First-principles data

ordered Be$_{5}$Zn$_{0.5}$Cd$_{0.5}$O$_{6}$ [P1] | PBE+D3(BJ) | mixing energy relative to Be$_{5}$ZnO$_{6}$ and Be$_{5}$CdO$_{6}$ in the Cm structure: 7.086 meV/atom